chalcopyrite CuBSe2 | r2SCAN, on the structure from r2SCANh, of the electrons alone, at long wavelengths | refractive index in r2SCAN: 2.968 | birefringence in r2SCAN: 0.034
ordered LiI0.75Br0.25 (I-42m) | HSE06 | calculated least direct gap: 5.36 eV
Ni2CrO5 (I41/amd) | r2SCAN+U | density: 4.45 g/cm³ | energy above competing phases: 73 meV/atom
CaBi2Se4 (R-3m) | DD-r2SCANH with spin-orbit coupling | excess of the least direct gap over the band gap by DD-r2SCANH: 0.00 eV
Ba3Y4O9 (R32), temperature: 1200 | PET-MAD corrected by r2SCAN, by heating in classical dynamics | temperature of its mean structure's first change of symmetry in dynamics under a potential corrected by DFT: 188 K
Hf4Nb2BeP (C2) | r²SCAN | formation energy: -0.41 eV per atom
Nd3Zn3Ge4 (I-43d) | r2SCAN+rVV10 | volume: 21.1 Å³ per atom
SrGdNiO4 (I4mm) | r²SCAN | formation energy: -2.62 eV per atom
Y2ScB5 (Cmcm) | PBE | shear modulus: 132 GPa | Young's modulus: 305 GPa
KBaRuH7 (P-421m) | PBEsol | density: 3.43 g/cm³
SbB3O6 (C2) | r2SCAN+rVV10 | volume: 10.7 Å³ per atom
BaTeBr6 (R-3) | r2SCAN, harmonic | lowest optical phonon at Γ (negative if imaginary) by r2SCAN: -14 cm⁻¹ | highest phonon at Γ without the LO shift by r2SCAN: 176 cm⁻¹ | lowest phonon among the waves that double the cell (negative if imaginary) by r2SCAN: -25 cm⁻¹ | most imaginary phonon (negative, or 0 if there is none) by r2SCAN: -25 cm⁻¹ | top of the phonon spectrum by r2SCAN: 216 cm⁻¹
NHCl4 (Cm) | r2SCAN+D4 | formation energy: 0.02 eV per atom
double perovskite cesium sodium bismuth chloride | HSE06 | calculated least direct gap: 4.85 eV
Sr2TaMoO6 (I4/m) | r2SCAN+rVV10 | formation energy: -3.04 eV per atom
CuMnF4 (P2/c) | a learned potential, on a structure that the potential relaxed and DFT didn't | volume by a learned potential, on a structure that it relaxed and DFT didn't: 13.38 Å³ per atom | formation energy by a learned potential, on a structure that it relaxed and DFT didn't: -2.364 eV per atom | energy above rivals by a learned potential, on a structure that it relaxed and DFT didn't: 56 meV per atom
H4Si4B2O9 (P1) | PBE | density: 0.91 g/cm³ | energy above competing phases: 57 meV/atom | cohesive energy: 5.50 eV/atom
ordered Cs0.2Rb0.8Cl (Pmmn) | r2SCAN+rVV10 | formation energy: -2.24 eV per atom
NbI3Br (Cmc21) | HSE06 | calculated band gap: 1.33 eV
BaMg2FeTe4Br (I4/mcm) | PBE | density: 5.29 g/cm³ | cohesive energy: 3.04 eV/atom | states at Fermi level: 0.12 per eV per atom
infinite-layer CaCuO2, element: Cu | PBEsol+U+V | mean U by linear response: 10.10 eV | mean V to the ligands by linear response: 1.35 eV | d share of the valence-band top by PBEsol+U+V: 7 %
BaBeO2 (Fd-3m) | HSE06 | volume: 12.6 Å³ per atom
LiMnC (F-43m) | r²SCAN | density: 4.17 g/cm³ | energy above competing phases: 270 meV/atom | cohesive energy: 3.96 eV/atom | states at Fermi level: 0.33 per eV per atom
Ca3TlN (Pm-3m) | r²SCAN | density: 4.73 g/cm³ | energy above competing phases: 27 meV/atom | cohesive energy: 3.39 eV/atom | states at Fermi level: 0.55 per eV per atom